Simulation summary

Calculations on the band of the wag of CH2 bonded to C and O (mixed with the umbrella of CH3 bonded to C; 3 modes per cell) at the reacting site after the step O-H* + Hf(OEt)4 → O-Hf(OEt)3* + EtOH on α-cristobalite SiO2(101) with 4.9 single silanols per nm² (1.6 nm² cell) with DFT-PBEsol (remark: not checked against measurements; the product may have lower forms) yield an IR intensity per cell with the field normal to the surface of 9.3 km/mol.